Computed values

cubic RbNiF3 (Pm-3m) by LDA+U => largest local magnetic moment (spin contribution) 1.717 Bohr magnetons